gallium nitride, pair made of substitutional B on the Ga site and an interstitial Be atom, charge +1, spin 1/2, about Cs symmetry, nucleus: Ga with 4 N at 1.93 to 2.04 Å, 3.25 Å from the atom with the most spin, mean of 2 alike
functional: r2SCAN on HSE06 geometries
remark: this charge is never the stable one
⁶⁹Ga nuclear quadrupole coupling eQV_zz/h: 17.9 MHz
local spin population from Voronoi analysis: 0.008 electrons